Computed values

Zn2AuO3 (space group P2/m) by DFT (r2SCAN) => theoretical density 8.23 g/cm3, cohesion energy 3.36 eV per atom, DOS at E$_F$ 0.034 per eV per atom